Calculated properties

Task: estimate the r2SCAN+rVV10 with HSE06 band edges result for GdScO₃(100) covered by cubic ZnS(110) (remark: 4f levels left out).
Answer: valence band offset Ev(ZnS) − Ev(GdScO₃) 1.61 eV and conduction band offset Ec(ZnS) − Ec(GdScO₃) -1.26 eV

Q: What does r2SCAN+rVV10 with HSE06 band edges give for KLuS₂(101̄1) covered by NiF₂(100)?
A: The valence band offset Ev(NiF₂) − Ev(KLuS₂) is -2.86 eV and the conduction band offset Ec(NiF₂) − Ec(KLuS₂) is -0.16 eV.

Q: What does r2SCAN+rVV10 with HSE06 band edges give for P42/n Ag4SiO4(111) on I-42d CaGeN2(100)?
A: The valence band offset Ev(Ag₄SiO₄) − Ev(CaGeN₂) is -0.86 eV and the conduction band offset Ec(Ag₄SiO₄) − Ec(CaGeN₂) is -3.08 eV.

Task: estimate the r2SCAN+rVV10 with HSE06 band edges result for CaMg₂N₂(0001) covered by rhombohedral Al₂O₃(0001).
Answer: valence band offset Ev(Al₂O₃) − Ev(CaMg₂N₂) -4.68 eV and conduction band offset Ec(Al₂O₃) − Ec(CaMg₂N₂) 0.21 eV

Q: What does r2SCAN+rVV10 with HSE06 band edges give for PbZrO₃(100) covered by hexagonal MoS₂(0001)?
A: The valence band offset Ev(MoS₂) − Ev(PbZrO₃) is -0.20 eV and the conduction band offset Ec(MoS₂) − Ec(PbZrO₃) is -2.29 eV.

Task: estimate the r2SCAN+rVV10 with HSE06 band edges result for I-42m Zr3GeO8(001) on Fd-3m Gd2Ti2O7(100) (remark: 4f levels left out).
Answer: valence band offset Ev(Zr₃GeO₈) − Ev(Gd₂Ti₂O₇) 0.65 eV and conduction band offset Ec(Zr₃GeO₈) − Ec(Gd₂Ti₂O₇) 1.87 eV

Q: What does r2SCAN+rVV10 give for F-43m ZnS(110) on Pn-3m Cu2O(110) (remark: this method missed its lab check)?
A: The valence band offset Ev(ZnS) − Ev(Cu₂O) is -1.55 eV and the conduction band offset Ec(ZnS) − Ec(Cu₂O) is 0.43 eV.

Task: estimate the r2SCAN+rVV10 with HSE06 band edges result for CdO(100) covered by TeO₂(101).
Answer: valence band offset Ev(TeO₂) − Ev(CdO) -0.80 eV and conduction band offset Ec(TeO₂) − Ec(CdO) 2.44 eV

Task: estimate the r2SCAN+rVV10 with HSE06 band edges result for Bi₂O₃(101̄) covered by BaSe₃(101).
Answer: valence band offset Ev(BaSe₃) − Ev(Bi₂O₃) 0.71 eV

Q: What does r2SCAN+rVV10 with dielectric-dependent hybrid r2SCAN band edges give for AgInSe₂(110) covered by AlInAs₂(112) [zincblende (110)], lattice match 2 (remark: not checked against measurements)?
A: The valence band offset Ev(AlInAs₂) − Ev(AgInSe₂) is 0.34 eV and the conduction band offset Ec(AlInAs₂) − Ec(AgInSe₂) is 0.88 eV.

Task: estimate the r2SCAN+rVV10 with HSE06 band edges result for ZnSe(110) covered by As₂Te₃(201).
Answer: valence band offset Ev(As₂Te₃) − Ev(ZnSe) 0.85 eV and conduction band offset Ec(As₂Te₃) − Ec(ZnSe) -0.83 eV

Task: estimate the r2SCAN+rVV10 with HSE06 band edges result for CuPN₂(100) covered by B(101̄1).
Answer: valence band offset Ev(B) − Ev(CuPN₂) 1.27 eV and conduction band offset Ec(B) − Ec(CuPN₂) 0.03 eV

Task: estimate the r2SCAN+rVV10 result for cubic CdSe(110) covered by cubic CuI(110) (remark: not checked against measurements).
Answer: valence band offset Ev(CuI) − Ev(CdSe) 1.23 eV and conduction band offset Ec(CuI) − Ec(CdSe) 1.85 eV

Q: What does HSE06 hybrid DFT give for ZnSnP₂(101) covered by CuInSe₂(101), lattice match 2 (remark: this method missed its lab check)?
A: The valence band offset Ev(CuInSe₂) − Ev(ZnSnP₂) is -0.10 eV and the conduction band offset Ec(CuInSe₂) − Ec(ZnSnP₂) is -1.09 eV.

Task: estimate the r2SCAN+rVV10 with HSE06 band edges result for AlAs(110) covered by BaO(100).
Answer: valence band offset Ev(BaO) − Ev(AlAs) -1.36 eV and conduction band offset Ec(BaO) − Ec(AlAs) -0.12 eV

Task: estimate the r2SCAN+rVV10 with HSE06 band edges result for Pb₂ZrTiO₆(110) [perovskite (100)] covered by Ge(100).
Answer: valence band offset Ev(Ge) − Ev(Pb₂ZrTiO₆) 2.95 eV

Task: estimate the r2SCAN+rVV10 with HSE06 band edges result for ferroelectric orthorhombic HfO₂(100) covered by ZnO₂H₂(101).
Answer: valence band offset Ev(ZnO₂H₂) − Ev(HfO₂) -0.03 eV and conduction band offset Ec(ZnO₂H₂) − Ec(HfO₂) -1.15 eV

Task: estimate the r2SCAN+rVV10 with HSE06 band edges result for BP(100) covered by CaCl₂(100).
Answer: valence band offset Ev(CaCl₂) − Ev(BP) -2.99 eV and conduction band offset Ec(CaCl₂) − Ec(BP) 2.10 eV

Task: estimate the r2SCAN+rVV10 with HSE06 band edges result for Ge₂Sb₂Te₅(0001) covered by Ba₂TiO₄(001).
Answer: valence band offset Ev(Ba₂TiO₄) − Ev(Ge₂Sb₂Te₅) -1.34 eV and conduction band offset Ec(Ba₂TiO₄) − Ec(Ge₂Sb₂Te₅) 4.10 eV

Task: estimate the r2SCAN+rVV10 with HSE06 band edges result for ferroelectric orthorhombic ZrO₂(100) covered by K₂PdCl₄(001).
Answer: valence band offset Ev(K₂PdCl₄) − Ev(ZrO₂) 2.59 eV and conduction band offset Ec(K₂PdCl₄) − Ec(ZrO₂) 0.14 eV

Task: estimate the r2SCAN+rVV10 with HSE06 band edges result for InGaN₂(010) [wurtzite (10-10)] covered by ScAl₃C₃(101̄0).
Answer: valence band offset Ev(ScAl₃C₃) − Ev(InGaN₂) 1.54 eV and conduction band offset Ec(ScAl₃C₃) − Ec(InGaN₂) 0.68 eV

Task: estimate the r2SCAN+rVV10 with HSE06 band edges result for InGa₃N₄(010) [wurtzite (11-20)] covered by Ga₂AsP(001) [zincblende (100)].
Answer: valence band offset Ev(Ga₂AsP) − Ev(InGa₃N₄) 0.71 eV and conduction band offset Ec(Ga₂AsP) − Ec(InGa₃N₄) 0.29 eV

Q: What does r2SCAN+rVV10 with HSE06 band edges give for GaS(0001) covered by Cu₃AsS₄(010)?
A: The valence band offset Ev(Cu₃AsS₄) − Ev(GaS) is 1.10 eV and the conduction band offset Ec(Cu₃AsS₄) − Ec(GaS) is -0.21 eV.

Q: What does r2SCAN+rVV10 give for I-42d AgGaTe2(110) on I-42d CuAlTe2(110) (remark: not checked against measurements)?
A: The valence band offset Ev(AgGaTe₂) − Ev(CuAlTe₂) is -0.09 eV and the conduction band offset Ec(AgGaTe₂) − Ec(CuAlTe₂) is -1.04 eV.